NaLi2Sc3N3Cl3 [Cm] / DFT-HSE06 (remark: doubtful: it includes the strain energy of another functional's geometry) / energy of mixing from NaScNCl and LiScNCl in the R3m structure 3.952 meV/atom